Simulation summary

Within one-shot HSE06 on r2SCAN+rVV10 orbitals and geometries, a freestanding rutile-type TiO2 (P42/mnm) nanosheet with (110) faces and a thickness of 4 cation layers (2×1 slab model with a 38 Å² cross section, 2 NH3 added to each of its two faces) (remark: not checked against measurements; sensitive to the arrangement of H; the k-mesh can miss a band edge) is found to have an energy from the valence band maximum to the vacuum level (average of both surfaces) of 5.42 eV.
Within transition-state theory on rev-vdW-DF2//r2SCAN+rVV10, MoO2Br2 adsorbed on a full inhibitor layer of acetic acid (bound by AcOH → C2H3O* + O* + ½ H2; 3.9 per nm²) on clean Mo(110) surface (1.54 nm² supercell) (remark: not checked against measurements; with estimated vibrations) is found to have an activation energy for molecular desorption from the Arrhenius equation at 400 °C of 1.60 eV, a log10 k_des (k_des in s⁻¹) for desorption of the intact molecule at 250 °C of 2.7, a log10 k_des (k_des in s⁻¹) for desorption of the intact molecule at 400 °C of 6.2 and a log10 k_des (k_des in s⁻¹) for desorption of the intact molecule at 550 °C of 8.4.
Within DFT-LDA, tetragonal (P42/nmc) ZrO2 with Ba on 3.12% of the cation sites and compensating vacancies on 1.56% of the O sites (clamped to the polar phase's (111) plane at +3% biaxial strain, in its own lowest orientation, one quasi-random Zr31BaO63 cell) (remark: not checked against measurements; the tetragonal cell is distorted, and is tetragonal only on average) is found to have a tr(ε_∞)/3 of 5.39.
Within r2SCAN+rVV10, the reaction Si-N + HF → Si-F + H-N of one molecule with one Si-N bond in silicon-rich a-SiN:H ([H] = 13 at.%, cell composition Si52N56H16) (for cleavage of one 1.75 Å bond selected for a low saddle-point energy, between the attacked Si (bonded to 3 N, 1 Si) and the leaving N (bonded to 3 Si, at 113° and 116° to the bond)) (remark: the glass is a bond-switching model) is found to have a zero-point energy correction to the pre-reaction complex energy (relative to the free gas and the empty glass) of 0.06 eV.
orthorhombic Rh5Ge3 (space group Pbam, orthorhombic) (r²SCAN geometry, c < a < b setting) was studied in PBEsol + Boltzmann transport with a constant relaxation time (remark: the same calculation in r2SCAN missed its lab check on Hall coefficients for a constant mean free path; a component's sign depends on the scattering that is assumed), where its ordinary R_H at 295 K (H ∥ a, low-field limit, negative if electron-like) equals -0.620 ×10⁻¹⁰ m³/C, its 295 K ordinary Hall coeff. (low field, B along b, − for electrons, + for holes) equals 2.17 ×10⁻¹⁰ m³/C, its low-field ordinary R_H (295 K, H ∥ c) equals -0.051 ×10⁻¹⁰ m³/C and its 295 K ordinary Hall coeff. (low field, avg. over directions, − for electrons, + for holes) equals 0.500 ×10⁻¹⁰ m³/C.
an interstitial O2 molecule in a-InGaZnO of composition In:Ga:Zn = 4:2:3 was studied in r2SCAN meta-GGA (remark: a learned potential made the glass; not checked against measurements, and a related check on crystals missed), where its site-to-site standard deviation of the -1/-2 thermodynamic transition level (sites beside voids) equals 0.31 eV, its site-to-site standard deviation of the 0/-2 thermodynamic transition level (sites beside voids) equals 0.27 eV and its site-to-site standard deviation of the 0/-1 thermodynamic transition level (sites beside voids) equals 0.21 eV.
silicon at the coincidence-lattice interface between Mo(110) and bcc Ta(110) (interfacial solute density of one atom per 0.63 nm², 9:8 surface cells in coincidence at 19.5°, tantalum layer strained by 1.1% and 1.1%) was studied in RPBE (remark: the same calculation in r2SCAN missed its lab check; an idealized interface, with no sites tried inside the Ta; an atom of the conductor has entered the other material), where its solute-induced change in the work of separation per solute atom in the Rice-Wang model, solute on the Ta side after fracture (negative = embrittling) equals -0.34 eV.
Within HISS, a single vacancy (Va(Si)) in diamond cubic Si (M_tot = 0 μ_B at q = 0, M_tot = 1 μ_B at q = -1) (remark: the spin is unsure; this method missed its lab check) is found to have a (0/1−) level relative to the valence band maximum of 0.93 eV and a (0/1−) level's depth below the conduction band minimum of 0.49 eV.
Within ωB97M-V//ωB97X-D3(BJ), the gas-phase dissociative ionization e⁻ + SeH(SMe) → Se(SMe)⁺ + H + 2 e⁻ (remark: not checked against measurements) is found to have a thermochemical onset at 0 K of 11.26 eV.
Within ωB97M-V//ωB97X-D3(BJ), the gas-phase dissociation Zn(NEtMe)⁺ → Zn⁺ + NEtMe (remark: not checked against measurements; the ion is at best metastable) is found to have an E_diss at 0 K of 2.59 eV.
the gas-phase reaction ZnH2 + H2S → ZnH(SH) + H2 was studied in transition-state theory on ωB97M(2)//PBE0-D3(BJ) (remark: not checked against measurements; the barrier from the reactants' complex may be much higher), where its common logarithm of the pseudo-unimolecular rate constant in s⁻¹ at 200 °C with the co-reactant at 100 Pa equals -3.5, its common logarithm of the pseudo-unimolecular rate constant in s⁻¹ at 300 °C with the co-reactant at 100 Pa equals -2.1 and its common logarithm of the pseudo-unimolecular rate constant in s⁻¹ at 400 °C with the co-reactant at 100 Pa equals -1.1.
Within HSE06 hybrid DFT, carbon substituting for oxygen (C(O)) in cassiterite (SnO2) (charge -1, spin 1/2, about C2v symmetry, nucleus: Sn with 5 O at 2.06 to 2.12 Å and 1 C at 2.08 Å, 2.08 Å from the atom with the most spin, mean of 3 alike) is found to have a N↑ − N↓ in the atom's Voronoi cell of 0.002 electrons, a s-orbital spin population in the atom's PAW sphere of -0.013 electrons, a N_p↑ − N_p↓ in the atom's PAW sphere of -0.004 electrons, a d contribution to the site's PAW-sphere spin magnetisation of 0.009 electrons and a f-electron spin density integrated over the atomic PAW sphere of 0.006 electrons.
Within rev-vdW-DF2, OH adsorbed on Ir(111) with an O precoverage of 9.7 nm⁻² (surface cell area 1.03 nm²) (remark: this method missed its lab check on clean surfaces; the layer rearranges into a higher form than its reference, and a lower one may exist; the search may have missed a lower arrangement of the layer) is found to have a formation energy w.r.t. H2O(g) + H2(g) of 0.70 eV and a change in adsorption energy relative to the clean surface (positive = weaker binding) of 0.50 eV.
A surface O atom (bonded to Si, and to Al of the adsorbate; 1.0 Å below the adsorbate-free surface's top heavy atom) beside reacted AlMe3 (split into C2H6Al (on O) and CH3 (on Si)) on dried amorphous SiO2, with strained, exposed Si and 1.4 free OH per nm² (coverage 0.69 per nm²) was studied in HSE06 ΔSCF on r2SCAN+rVV10 geometries (remark: its lab check passed, but had no case like this; one small patch, and a learned potential made the glass; the surface is metastable, as it has a lower form; other products may be lower), where its E_B(O 1s) (adsorbate-free surface E_vac = 0, calibrated to one experimental line) equals 536.51 eV and its O 1s chemical shift referenced to the substrate's own O 1s line equals -1.65 eV.
The B step (close-packed, with a triangular microfacet) on the (111) surface of NiSi2 (fluorite structure, unreconstructed, terrace ending in a whole Si-Ni-Si layer, one layer high, from the vicinal (331) surface with terraces 7.7 Å wide, lowest-energy edge termination in PBEsol at midway chemical potentials, whose least coordinated atom is Ni with 6 neighbours, stoichiometric, mean over the Si atoms with 7 neighbours within 2.80 Å) was studied in DFT (PBEsol), where its outward displacement from the bulk position normal to the vicinal surface equals 0.01 Å and its mean bond strain with respect to the bulk crystal equals -0.6 %.
A C atom (in C8H10O2Ru; bonded to O and Ru, and to 3 Ta of the surface; one of 2 alike) of the adsorbed product of the step Ru(dmbd)(CO)3 → Ru(dmbd)(CO)2* + CO* (dmbd = 2,3-dimethylbutadiene) on clean Ta(110) surface (adsorbed at an areal density of 0.81/nm²) was studied in r2SCAN on r2SCAN+rVV10 geometries (remark: the product may have lower forms), where its Q_Bader of C (ground state) equals -0.37 e, its final-state Bader charge of C, including the core-hole charge equals -0.78 e and its change in adsorbate Bader electron population from the ground state to the core-hole state (overestimates electron transfer) equals 1.01.
Within HSE06 on r2SCAN geometries, the 90° Shockley partial dislocation in cubic Ge (space group Fd-3m, cubic) (Burgers vector 1/6⟨112⟩, line along ⟨110⟩, glide plane (111), core structure: glide set, with the single-period reconstruction, dipole array with cores 20 Å apart) (remark: this method missed its lab check) is found to have a highest occupied level relative to the bulk VBM (bulk band gap 0.77 eV) of 0.04 eV and a lowest unoccupied level relative to the bulk VBM (bulk band gap 0.77 eV) of 0.61 eV.
Within rev-vdW-DF2//r2SCAN+rVV10, the reaction [C6H6N]* + Ru(PhEt)(Et-chd) → [C6H6N]Ru(PhEt)* + Et-chd (Ru(PhEt)(Et-chd) = (1-ethyl-1,4-cyclohexadiene)(ethylbenzene)ruthenium) at a full inhibitor layer of aniline (bound by aniline → C6H6N* + ½ H2; 1.9 per nm²), less one molecule per cell, on clean Ru(0001) surface (1.57 nm² supercell) (remark: not checked against measurements; a spectator ligand has slipped on or left its metal) is found to have a ΔE_r for forming the adsorbed products from the non-interacting reactants of -1.60 eV.
Within HSE06 hybrid DFT, sulfur substituting for oxygen (S(O)) in rhombohedral YOF (remark: an unsure finite-size correction; the host's gap may be too narrow) is found to have a (6+/2+) level relative to the valence band maximum of 1.45 eV and a (6+/2+) level's depth below the conduction band minimum of 5.18 eV.
Within transition-state theory on HSE06-D3(BJ)//r2SCAN+rVV10, the reaction O-H* + Hf(OiPr)4 → O-Hf(OiPr)3* + iPrOH (Hf(OiPr)4 = tetraisopropoxohafnium) on Cu2O(100) with bridging OH at an areal density of 5.6/nm², standing in for copper's native oxide (1.43 nm² periodic slab, gas held at 10 Pa) (remark: not checked against measurements) is found to have an E_a for desorption of the gaseous product (Arrhenius, 250 °C) of 0.56 eV and a log10 of the rate coefficient for desorption of the gaseous product in s⁻¹ at 250 °C of 12.6.
Within r2SCAN+rVV10, the reaction OH(surface) + HF(g) → F(surface) + H2O(g) on rearranged hydroxylated hexagonal La2O3(0001) surface with OH groups, after substitution of F for 5.0 OH per nm² (1.20 nm² surface cell) (remark: not checked against measurements) is found to have a mean ΔE_rxn from zero up to this coverage of -0.87 eV and an interval-averaged reaction energy (coverage from 2.5/nm² to the current coverage) of -0.81 eV.
gaseous MoFCl3 (name: trichlorofluoromolybdenum) was studied in ωB97M-V//ωB97X-D3(BJ), where its Mo 4d AO contribution to the ionized MO (vertical ionization) equals 60 %, its Cl 3p AO contribution to the ionized MO (vertical ionization) equals 32 %, its F 2p AO contribution to the ionized MO (vertical ionization) equals 5 % and its r_rms (ionized orbital, vertical ionization) equals 1.6 Å.
the reaction SiCl4* → SiCl3* + Cl* on Co/Si-terminated CoSi(100) was studied in r2SCAN+rVV10//rev-vdW-DF2 (remark: not checked against measurements; the slab's lower magnetic state isn't used), where its reaction energy with each species adsorbed separately equals -1.22 eV.
an individual ruthenium adatom on the surface of monolayer 1T-HfS2 was studied in r2SCAN+rVV10 (remark: this method missed its lab check on barriers; a lower route may have been missed), where its E_d (hopping, easiest direction) equals 1.315 eV.